Within r2SCAN+rVV10 on r2SCAN geometries, cleavage along the (0001) plane of hexagonal Al3 Ir1 in P6$_{3}$/mmc (Na$_{3}$As-type structure, cleaved across a 1.24 Å interplanar gap, Al-terminated on both faces) (remark: not checked against measurements; r2SCAN probably overstates the clean faces' magnetism; may depend on the slab's thickness) is found to have a relaxed cleavage energy (sum over both faces, 1×1 cell) of 3.33 J/m2.
Cleavage along the (110) plane of cubic ScN (scandium mononitride) in Fm$\bar{3}$m (interlayer spacing 1.59 Å at the cut, mixed Sc/N termination on both faces) was studied in HSE06 on r2SCAN geometries (remark: not checked against measurements), where its relaxed cleavage energy (sum over both faces, 1×1 cell) equals 5.93 J/m2.